With DFT-PBEsol, we obtain for MnGaSn (I4mm, #107) (+1.5% biaxial strain in (001), no Poisson relaxation) a mean density of states in a window of roughly ±0.4 eV centred on EF of 0.654 states/eV per atom, a maximum zone-centre vibrational frequency of the computational cell of 201.6 cm^-1, a maximum local spin moment of 2.749 μB, an energy relative to the unstrained structure of 3.869 meV atom⁻¹ and an average in-plane normal stress (+ tensile, − compressive) of 2.399 GPa.
With DFT-HSE06, we obtain for TiNi5 (Cmmm, #65) a mean density of states in a window of roughly ±0.2 eV centred on EF of 0.459 states/eV per atom, a VRH shear modulus G of 88.35 GPa, a Young's modulus E in the Hill approximation of 232.3 GPa, a Poisson's ratio (Hill) of 0.315, a vL (polycrystal) of 6.183 km s⁻¹ and an aggregate shear-wave velocity VS of 3.216 km s⁻¹.
With MS-PBEl, we obtain for TiNb2RuN2 (Imm2, #44) (lattice fixed to that of TiMo2RuN2) a mean density of states in a window of roughly ±0.2 eV centred on EF of 0.436 states/eV per atom.
Calculations on WNi2 (Immm, #71) with HISS yield an aggregate shear-wave velocity VS of 2.963 km s⁻¹ and a Debye temperature derived from elastic moduli of 433.1 K.
With DFT-HSE06, we obtain for rubidium hydrogen selenide (P2_1/m, #11) a ρ of 3.038 g/cm^3, an average nearest-neighbour interatomic distance of 2.037 angstrom, a length of lattice vector a of 4.738 angstrom, a lattice constant b of 5.412 angstrom, a lattice parameter c of 7.192 angstrom and a β (conventional cell) of 101.2 degrees.
Calculations on ZnPtSn (F-43m) with DFT-PBEsol yield a mean density of states in a window of roughly ±0.2 eV centred on EF of 0.378 states/eV per atom, an average Fermi velocity of 10.93 10⁵ m/s, a VRH shear modulus G of 23.65 GPa, a Young's modulus E in the Hill approximation of 66.64 GPa, an elastic constant C11 of 145.5 GPa and an elastic constant C12 of 109.9 GPa.
Calculations on CuTi2As3 (P-4m2) with PET-OMat-S (machine-learned potential) (remark: without LO-TO splitting) yield a highest Γ-point phonon frequency of 260 cm^-1.
Calculations on MgSc3O (Pm-3m, #221) with DFT-r2SCAN (remark: without LO-TO splitting) yield a highest Γ-point phonon frequency of 412 cm^-1.
Calculations on BeCdSe2 (Cm) (-2.25% biaxial strain in the (010) plane, other dimensions held) with DFT-PBEsol yield an average in-plane normal stress (+ tensile, − compressive) of -3.834 GPa.
With LAK, we obtain for L12 TiCo3 ((110) biaxial strain, ε = -2.4%) (remark: doubtful) a calculated band gap of 0.00 eV.
With DFT-PBEsol, we obtain for Ti2ZrZn (P4mm, #99) a resistivity ρ at 300 K of 53.6 uOhm cm.
Calculations on In3Al3Sb2As4 (P3m1, #156) ((11-20) biaxial strain, ε = -3%) with DFT-r2SCAN yield a calculated band gap of 0.58 eV.
Calculations on sodium disulfide (P-1, #2) (lattice fixed to that of NaSe) with DFT-HSE06 yield a calculated band gap of 2.78 eV.
With optB88-vdW, we obtain for MgHgZnSe3 (Pmm2, #25) (remark: doubtful: it includes the strain energy of another functional's geometry) an E_f of -0.71 eV atom⁻¹.
Calculations on Sr2AgGa (Amm2, #38) with DFT-r2SCAN yield an electron-phonon mass enhancement parameter λ of 0.542 and a 300 K electron mean free path of 4.537 nm.
Experimentally, Al2TiO5 (Cmcm) has a thermal conductivity of 2 W/(m K) (orthorhombic, ceramic, 293 K). Calculations on beta-aluminum titanate (Cmcm, #63) with DFT-PBEsol yield a lowest zone-center optical phonon frequency (negative if imaginary) of 169.0 cm^-1, an isotropic average of the lattice thermal conductivity tensor at 300 K of 13.21 W/(m·K) and a lattice thermal conductivity (κxx + κyy + κzz)/3 at 300 K with one isotope per element of 13.25 W/(m·K).
With DFT-PBEsol, we obtain for half-Heusler VNiSb (at 2.5 GPa) an atomic volume of 16.1 Å³/atom.
With DFT-PBEsol, we obtain for TaCo (Cmcm, #63) an atomic volume of 13.9 Å³/atom.
As measured, InN (F-43m) has a band gap of 0.61 eV (zincblende, direct). Calculations on InN (F-43m) with DFT-HSE06 yield a calculated band gap of 0.48 eV.
With DFT-r2SCAN, we obtain for CoPt2 (Immm, #71) an atomic volume of 14.1 Å³/atom.
With DFT-HSE06, we obtain for NbVNi4 (Cmmm, #65) (remark: doubtful: the cell and its end members may not have kept one structure) a ΔH_mix relative to NbNi2 (I4/mmm) and VNi2 (I4/mmm) of 18.85 meV atom⁻¹.
With PET-OMAD-S (machine-learned potential), we obtain for Ba2MgSeO6 (Fm-3m, #225) (remark: without LO-TO splitting) a highest Γ-point phonon frequency of 671 cm^-1.
Calculations on BeHg3TeS3 (R3m, #160) (-0.8% [1-100] uniaxial strain) with mBEEF yield an atomic volume of 25.0 Å³/atom.
With vdW-DF-cx, we obtain for RuIr3 (Pm-3m) a mean density of states in a window of roughly ±0.2 eV centred on EF of 0.928 states/eV per atom, an average Fermi velocity of 6.400 10⁵ m/s and a ΔE relative to I4/mmm of -0.98 meV atom⁻¹.
With DFT-PBEsol, we obtain for Rb2PdF3Cl (Amm2, #38) (sheared by +2.25% between the [001] and [010] axes) (remark: without LO-TO splitting) a highest Γ-point phonon frequency of 510 cm^-1.
With TM, we obtain for FrAu3S2 (P-3m1) an effective mass of electrons of 0.33 m0.
Calculations on NaCa2SbO (P4/mmm, #123) with DFT-HSE06 yield a calculated band gap of 1.38 eV.
With PBEsol+D3(BJ), we obtain for Al3AsSb2 (I-4m2, #119) (+1.5% [001] uniaxial strain) a calculated lowest direct bandgap of 0.923 eV.
With RPA@r2SCAN, we obtain for LaFeMoC2 (I-4m2, #119) a ΔH_mix relative to LaFe2C2 (I4/mmm) and LaMo2C2 (I4/mmm) of 24.60 meV atom⁻¹.
Calculations on PdPtZn10 (C2/m, #12) with HISS yield an atomic volume of 14.2 Å³/atom.
With DFT-PBEsol, we obtain for rubidium arsenide (Fm-3m, #225) a lowest zone-center optical phonon frequency (negative if imaginary) of 48.91 cm^-1.
With DFT-r2SCAN, we obtain for Pt4Zn (I4/m, #87) (remark: without LO-TO splitting) a highest Γ-point phonon frequency of 170 cm^-1.